When the second transition state in the aqueous cleavage of the Ge-O bond of GeF3-OGe(OH)3 (a cluster model of GeO2) by HF2⁻ (3 further explicit waters, etchant at 1 mol/L, associative path; at this point: Ge-O forms) is calculated with B3LYP-D4/C-PCM, the r(Ge–O_leaving) is 1.799 angstrom, the imaginary frequency magnitude is 72 cm^-1, the incipient Ge–O bond length is 3.204 angstrom and the attack angle relative to the bond to the leaving group is 72 degrees.
We ran HSE06//r2SCAN+rVV10 on the fluorinated (110) face of rutile-phase SnO₂ with, per square nanometer, 4.7 terminal and 4.7 bridging fluorine atoms and an additional 1.6 adsorbed HF (surface unit cell of 1.29 nm²) (remark: sensitive to the slab's thickness) and found that its vacuum-level shift ΔE_vac from the unmodified surface, with the slab-interior potential as reference is -0.01 eV.